DFT results

GGA-PBE gives Y₂RhZn (P4/mmm, No. 123) ((001) biaxial strain, ε = -1.5%) a density of electronic states g(E) within roughly 0.2 eV on either side of the Fermi level of 0.705 states/eV per atom, a strain energy of 3.159 meV per atom and a half-trace of the in-plane stress tensor (compression negative) of -1.584 GPa.

BLYP gives purple plague (AuAl₂) a density of electronic states g(E) within roughly 0.2 eV on either side of the Fermi level of 0.319 states/eV per atom and a mean carrier speed at the Fermi energy of 10.80 10⁵ m/s.

GGA-PBE gives AgIn₂ (R3m, No. 160) (under 1 GPa) a density of electronic states g(E) within roughly 0.2 eV on either side of the Fermi level of 0.391 states/eV per atom.

r²SCAN predicts that Mn₂NH (R-3m, No. 166) has a density of electronic states g(E) within roughly 0.2 eV on either side of the Fermi level of 0.444 states/eV per atom, a mean carrier speed at the Fermi energy of 3.364 10⁵ m/s, a spin polarization around the Fermi energy of 3.22 % and a largest single-site spin moment (m_max) of 2.676 Bohr magnetons.

GGA-PBE predicts that GeHf3C3Sn (R3m) has a density of electronic states g(E) within roughly 0.2 eV on either side of the Fermi level of 0.240 states/eV per atom.

GGA-PBEsol predicts that BaSrZr2Se6 (P-6m2) (on the lattice of BaSrZr2S6) has a density of electronic states g(E) within roughly 0.2 eV on either side of the Fermi level of 0.276 states/eV per atom.

LDA gives fcc Re a density of electronic states g(E) within roughly 0.2 eV on either side of the Fermi level of 0.848 states/eV per atom, a mean carrier speed at the Fermi energy of 7.535 10⁵ m/s, a Hill shear modulus of 201.1 GPa, an isotropic Young's modulus in the Voigt–Reuss–Hill (VRH) scheme of 517.4 GPa, a stiffness matrix element C11 of 612.4 GPa and a stiffness matrix element C12 of 299.7 GPa. Experimentally, Re (P63/mmc) has a Young's modulus of 470 GPa (soft). Experimentally, Re (hcp, P63/mmc) has a shear modulus of 179 GPa (298 K).

GGA-PBE gives BiCu₂PS₂ (I4/mmm, No. 139) a density of electronic states g(E) within roughly 0.2 eV on either side of the Fermi level of 0.759 states/eV per atom.

vdW-DF-cx gives W₂MoC₂Si (Amm2, No. 38) ([001]–[010] shear strain: +2.25%) a density of electronic states g(E) within roughly 0.2 eV on either side of the Fermi level of 0.428 states/eV per atom.

LDA predicts that FeCr₂Se₄ (C2/m, No. 12) ((010) biaxial strain, ε = -1.5%) has a density of electronic states g(E) within roughly 0.2 eV on either side of the Fermi level of 0.818 states/eV per atom, a strain energy of 5.158 meV per atom and a half-trace of the in-plane stress tensor (compression negative) of -3.782 GPa.

GGA-PBEsol gives orthorhombic PdGe ((010) biaxial strain, ε = +1%) a density of electronic states g(E) within roughly 0.2 eV on either side of the Fermi level of 0.299 states/eV per atom, a strain energy of 0.920 meV per atom and a half-trace of the in-plane stress tensor (compression negative) of 0.761 GPa.

GGA-PBE gives SrBeTiPb₂ (P4/nmm, No. 129) ((001) biaxial strain, ε = +0.75%) (remark: doubtful) a density of electronic states g(E) within roughly 0.2 eV on either side of the Fermi level of 1.040 states/eV per atom, a largest single-site spin moment (m_max) of 0.001 Bohr magnetons, a strain energy of 13.44 meV per atom, a half-trace of the in-plane stress tensor (compression negative) of 1.211 GPa and a spin polarization around the Fermi energy of -5.13 %.

LAK gives WMoO₅ (I4mm, No. 107) a density of electronic states g(E) within roughly 0.2 eV on either side of the Fermi level of 0.418 states/eV per atom.

GGA-PBE gives BePbCTe (I212121) a density of electronic states g(E) within roughly 0.2 eV on either side of the Fermi level of 0.395 states/eV per atom.

r²SCAN predicts that PdPtTe₂ (P-3m1, No. 164) has a density of electronic states g(E) within roughly 0.2 eV on either side of the Fermi level of 0.494 states/eV per atom and a mean carrier speed at the Fermi energy of 5.713 10⁵ m/s.

GGA-PBEsol gives MoAs (I4₁md, No. 109) (using the NbAs cell parameters) a density of electronic states g(E) within roughly 0.2 eV on either side of the Fermi level of 0.774 states/eV per atom, a mean carrier speed at the Fermi energy of 3.246 10⁵ m/s, a Hill shear modulus of 75.36 GPa, an isotropic Young's modulus in the Voigt–Reuss–Hill (VRH) scheme of 192.0 GPa, a stiffness matrix element C11 of 232.7 GPa and a stiffness matrix element C12 of 111.5 GPa.

LDA+U predicts that SnCuO₂ (P4mm, No. 99) has a density of electronic states g(E) within roughly 0.2 eV on either side of the Fermi level of 0.399 states/eV per atom and a mean carrier speed at the Fermi energy of 3.471 10⁵ m/s.

r2SCAN+rVV10 gives TiMoC (P3m1, No. 156) a density of electronic states g(E) within roughly 0.2 eV on either side of the Fermi level of 0.465 states/eV per atom and a mean carrier speed at the Fermi energy of 2.067 10⁵ m/s.

PBE+D3(BJ) gives mitrofanovite Pt₃Te₄ (biaxially strained by +3% in the (0001) plane, cell otherwise fixed) a density of electronic states g(E) within roughly 0.2 eV on either side of the Fermi level of 0.352 states/eV per atom, a strain energy of 27.86 meV per atom and a half-trace of the in-plane stress tensor (compression negative) of 6.118 GPa.

LDA predicts that Pt2CuAl (P4/mmm) (+3% uniaxial strain along [110]) has a density of electronic states g(E) within roughly 0.2 eV on either side of the Fermi level of 0.172 states/eV per atom, a mean carrier speed at the Fermi energy of 6.447 10⁵ m/s, a strain energy of 8.388 meV per atom and a longitudinal stress in uniaxial tension (+) or compression (−) of 6.586 GPa.

GGA-PBE predicts that TaNb₂ZrN₄ (R3m, No. 160) has a density of electronic states g(E) within roughly 0.2 eV on either side of the Fermi level of 0.425 states/eV per atom.

RPBE gives WMoN₂ (P-3m1, No. 164) a density of electronic states g(E) within roughly 0.2 eV on either side of the Fermi level of 0.458 states/eV per atom and a mean carrier speed at the Fermi energy of 7.137 10⁵ m/s.

LDA gives Co2NiSi6 (I4/mmm) (+2.4% biaxial strain in the (001) plane) a density of electronic states g(E) within roughly 0.2 eV on either side of the Fermi level of 0.264 states/eV per atom.

rSCAN predicts that Pd₅NiSi₃ (Amm2, No. 38) has a density of electronic states g(E) within roughly 0.2 eV on either side of the Fermi level of 0.211 states/eV per atom.